First-principles data

* [FeCl(OH)(H2O)4](aq), six-coordinate octahedral, quintet spin state: ωB97M-V/SMD//B3LYP-D4 with no outer waters Wiberg index W_Fe–Cl 0.26, Wiberg bond index (WBI) between Fe and the hydroxo ligand 0.35, minimum Fe–water Wiberg bond order 0.11, largest Fe–water Wiberg bond order 0.12